Calculated properties

Q: What does GGA-PBEsol give for Al1 In1 N2 (space group P3m1) (biaxially strained by +1% in the (11-20) plane)?
A: The total energy per atom referenced to zero strain is 2.526 meV atom⁻¹ and the mean in-plane stress σ_∥ (positive = tensile) is 3.137 GPa.

Q: What does GFN1-xTB (tight binding) give for Al1 Ga5 N6 (space group Cm) (biaxially strained by +1.5% in the (100) plane)?
A: The total energy per atom referenced to zero strain is 3.504 meV atom⁻¹ and the mean in-plane stress σ_∥ (positive = tensile) is 2.857 GPa.

Task: estimate the PET-OMAD-S+D3(BJ) (machine-learned potential) result for In1 N4 Sc2 Y1 (space group R-3m) ((10-10) in-plane biaxial strain of +2%, no out-of-plane cell relaxation).
Answer: total energy per atom referenced to zero strain 12.94 meV atom⁻¹ and mean in-plane stress σ_∥ (positive = tensile) 8.292 GPa

Q: What does GFN1-xTB (tight binding) give for Pb8 Se7 Te1 (space group C2/m) ((100) in-plane biaxial strain of +2%, no out-of-plane cell relaxation)?
A: The total energy per atom referenced to zero strain is 12.96 meV atom⁻¹ and the mean in-plane stress σ_∥ (positive = tensile) is 3.802 GPa.

Q: What does LCBOP (force field) give for lonsdaleite (C) (space group P63/mmc) (+2% biaxial strain in the (0001) plane, other dimensions held)?
A: The total energy per atom referenced to zero strain is 16.94 meV atom⁻¹ and the mean in-plane stress σ_∥ (positive = tensile) is 22.96 GPa.

Q: What does GGA-PBE give for Rh1 Te2 (space group Pnnm) ([010] axis strained by +1%, remaining dimensions unchanged)?
A: The total energy per atom referenced to zero strain is 1.173 meV atom⁻¹ and the uniaxial stress (+ tensile, − compressive) is 1.483 GPa.

Task: estimate the SevenNet-l3i5 (machine-learned potential) result for GeZrO4 (space group P21/m) (-2% uniaxial strain along [010]).
Answer: total energy per atom referenced to zero strain 2.445 meV atom⁻¹ and uniaxial stress (+ tensile, − compressive) -3.312 GPa

Task: estimate the MACE-MPA-0 (machine-learned potential) result for Mg1 S4 Se1 Zn4 (space group R3m) (biaxially strained by +0.75% in the (10-10) plane).
Answer: total energy per atom referenced to zero strain 0.849 meV atom⁻¹ and mean in-plane stress σ_∥ (positive = tensile) 0.835 GPa

Q: What does PET-OMat-S+D3(BJ) (machine-learned potential) give for Cd5 Se1 Te4 (space group I-4) (under uniaxial strain of +1.5% in the [110] direction)?
A: The total energy per atom referenced to zero strain is 0.664 meV atom⁻¹ and the uniaxial stress (+ tensile, − compressive) is 0.433 GPa.

Q: What does rSCAN give for t-HfO2 (biaxially strained by -1% in the (001) plane)?
A: The total energy per atom referenced to zero strain is 4.721 meV atom⁻¹ and the mean in-plane stress σ_∥ (positive = tensile) is -6.603 GPa.

Task: estimate the GGA-PBE result for La2 Mg1 O4 (space group I4/mmm) (under uniaxial strain of +1.6% in the [110] direction).
Answer: total energy per atom referenced to zero strain 1.784 meV atom⁻¹ and uniaxial stress (+ tensile, − compressive) 2.610 GPa

Q: What does GFN1-xTB (tight binding) give for SnSi4C5 (space group Imm2) (-1% biaxial strain in the (001) plane)?
A: The total energy per atom referenced to zero strain is 2.437 meV atom⁻¹ and the mean in-plane stress σ_∥ (positive = tensile) is -3.400 GPa.